First-principles data

r2SCAN on HSE06 geometries gives Nb at the Al position in sapphire (alumina) (charge +1, spin 1/2, about C1 symmetry, nucleus: Nb with 6 O at 1.90 to 2.09 Å, part of the defect and with the most spin) (remark: transition-metal guests' couplings missed their lab check; the orbital term is left out, and may be large; in a test radical the isotropic part was over 25% off the all-electron value) an anisotropic hyperfine constant b of ⁹³Nb (A∥ = a + 2b) of -103 MHz.
r2SCAN on HSE06 geometries predicts that a complex of N at the O position and Nb at the Hf position in monoclinic hafnium oxide (charge -1, spin 1/2, on the O site with 4 Hf at a mean 2.20 Å, about C1 symmetry, nucleus: Nb with 6 O at 2.05 to 2.26 Å and 1 N at 2.12 Å, part of the defect and with the most spin) (remark: transition-metal guests' couplings missed their lab check; the orbital term is left out, and may be large; in a test radical the isotropic part was over 25% off the all-electron value) has an anisotropic hyperfine constant b of ⁹³Nb (A∥ = a + 2b) of -88.9 MHz.